Calculated properties

We ran HSE06 on Li3SCl (space group R3m, #160) and found that its calculated E_g (direct) is 4.29 eV. We ran r2SCAN on Ca2CN (space group P-1) and found that its V/N is 18.9 A^3/atom.